DFT results

LDA predicts that neutral interstitial Se in monoclinic Sn2SSe2Te [C2/m] (24-atom host supercell, chemical potentials taken from the elemental phases) has a formation energy of -0.24 eV.
PET-OMat-S (machine-learned potential) gives a neutral Pd vacancy in rhombohedral PdTa2C [R-3m] (28-atom host supercell, chemical potentials taken from the elemental phases) a formation energy of 2.43 eV.